Calculated properties

| formula | symmetry | system | theory | result |
|---|---|---|---|---|
| delta′-NTi2 | I41/amd | -2.4% (001) biaxial strain | LDA | electronic density of states near the Fermi level (within about 0.2 eV) 0.382 states/eV per atom |
| LiAg | P3m1 | +1% uniaxial strain along [11-20] | PBE | electronic density of states near the Fermi level (within about 0.2 eV) 0.342 states/eV per atom; mean Fermi velocity ⟨vF⟩ 9.545 10⁵ m/s |
| tetragonal C2La6SnZn | P4/mmm | - | PBE | electronic density of states near the Fermi level (within about 0.2 eV) 0.952 states/eV per atom |
| ZrTiN2 | P4/mmm | +2.4% biaxial strain in the (001) plane, other dimensions held | PBEsol | electronic density of states near the Fermi level (within about 0.2 eV) 0.455 states/eV per atom; mean Fermi velocity ⟨vF⟩ 6.818 10⁵ m/s |
| trigonal FeMnNi | P3m1 | sheared by +3.6% between the [0001] and [1-100] axes | PBEsol | electronic density of states near the Fermi level (within about 0.2 eV) 1.278 states/eV per atom; mean Fermi velocity ⟨vF⟩ 2.797 10⁵ m/s; strain energy per atom 5.036 meV per atom; shear stress σs 4.476 GPa |
| hexagonal MoS4V | P-6m2 | +1% (0001) biaxial strain | PBE+D3(BJ) | electronic density of states near the Fermi level (within about 0.2 eV) 0.296 states/eV per atom; spin polarization ratio near the Fermi energy -45.11 %; largest atomic spin magnetic moment 0.706 μ_B |
| Cs2BaZrS4 | P-3m1 | - | LDA | electronic density of states near the Fermi level (within about 0.2 eV) 0.893 states/eV per atom |
| Ni4GeSi | R-3m | - | optB86b-vdW | electronic density of states near the Fermi level (within about 0.2 eV) 0.396 states/eV per atom |